Ti2Ni9Sb (space group P4/mmm), neutral B interstitial, 48-atom cell, from the pure elements
functional: PET-OMat-S (machine-learned potential)
formation enthalpy: 0.20 eV